Calculated properties

When NaCl-type magnesium selenide is calculated with G₀W₀@r2SCAN (with r2SCAN's spin-orbit coupling added), the calculated minimum direct band gap (G0W0+SOC) is 4.21 eV and the calculated energy difference between the lowest direct and fundamental quasiparticle gaps (G₀W₀ including spin–orbit coupling) is 0.79 eV.